First-principles data

Formula & Case & Functional & Bond length from Pb to the ligand's ring N [Å] & Shortest bond length from Pb to water [Å] & Longest bond length from Pb to water [Å] \\
\hline
aqueous [Pb(C6H5N3)(H2O)4]²⁺ & roughly square pyramidal, singlet, ligand bound by 1 ring N, protonated at ring N; ligand, in any protonation state: benzotriazole & B3LYP-D4/C-PCM with no outer waters & 2.617 & 2.500 & 2.662 \\